Crystal  Symmetry  Functional  Result
full-Heusler AlFeCo<sub>2</sub>  -  DFT-r2SCAN  modulus of elasticity in shear 120 GPa; E-modulus 302 GPa
Tl2MgCl8  C2/m  r²SCAN+rVV10  modulus of elasticity in shear 9 GPa; E-modulus 22 GPa
GaMn<sub>2</sub>C MAX phase  -  DFT-r2SCAN  modulus of elasticity in shear 97 GPa; E-modulus 243 GPa
Al<sub>5</sub>Co<sub>2</sub>Ti  I4/mmm  DFT-r2SCAN  modulus of elasticity in shear 100 GPa
Sc8Te  P-62m  r²SCAN+rVV10  modulus of elasticity in shear 45 GPa; E-modulus 108 GPa
PtNiSi<sub>2</sub>  Pmc2<sub>1</sub>  DFT-r2SCAN  modulus of elasticity in shear 93 GPa; E-modulus 239 GPa
CaBiCrO5  Pbca  r²SCAN+U  modulus of elasticity in shear 37 GPa; E-modulus 95 GPa
Cd<sub>4</sub>Ag<sub>4</sub>Ba<sub>3</sub>  Immm  DFT-r2SCAN  modulus of elasticity in shear 10 GPa; E-modulus 27 GPa
Ni<sub>2</sub>TiZr  Amm2  DFT-r2SCAN  modulus of elasticity in shear 31 GPa; E-modulus 86 GPa
Ga<sub>14</sub>Li<sub>3</sub>  R3m  r²SCAN+rVV10  modulus of elasticity in shear 31 GPa; E-modulus 78 GPa
BeTa<sub>4</sub>B<sub>3</sub>  Pmm2  DFT-r2SCAN  modulus of elasticity in shear 214 GPa; E-modulus 509 GPa
Ba<sub>3</sub>P<sub>4</sub>  Fdd2  r²SCAN+rVV10  modulus of elasticity in shear 21 GPa; E-modulus 54 GPa
LiZnN  F-43m  DFT-r2SCAN  modulus of elasticity in shear 95 GPa; E-modulus 229 GPa
AlZnSbTe  R3m  DFT-r2SCAN  modulus of elasticity in shear 29 GPa; E-modulus 73 GPa
Ta<sub>2</sub>BaNa<sub>2</sub>O<sub>7</sub>  I4/mmm  DFT-r2SCAN  modulus of elasticity in shear 60 GPa; E-modulus 155 GPa
Au<sub>5</sub>Ba  P6/mmm  r²SCAN+rVV10  modulus of elasticity in shear 22 GPa; E-modulus 60 GPa
Nb<sub>3</sub>N  Pnma  DFT-r2SCAN  modulus of elasticity in shear 100 GPa; E-modulus 258 GPa
Pd<sub>2</sub>Sr<sub>2</sub>Sb  C2/c  r²SCAN+rVV10  modulus of elasticity in shear 27 GPa; E-modulus 71 GPa
AlKTe<sub>2</sub>  I4/mcm  r²SCAN+rVV10  modulus of elasticity in shear 16 GPa; E-modulus 39 GPa
ZrNb2B4  Immm  DFT-r2SCAN  modulus of elasticity in shear 218 GPa; E-modulus 512 GPa
Mo<sub>2</sub>Si  I4/mcm  DFT-r2SCAN  modulus of elasticity in shear 129 GPa; E-modulus 333 GPa
ditantalum boride  I4/mcm  DFT-r2SCAN  modulus of elasticity in shear 193 GPa; E-modulus 465 GPa
Y3Ni6Pb5  Immm  DFT-r2SCAN  modulus of elasticity in shear 41 GPa; E-modulus 106 GPa
Ba2Ge  Pnma  r²SCAN+rVV10  modulus of elasticity in shear 13 GPa; E-modulus 33 GPa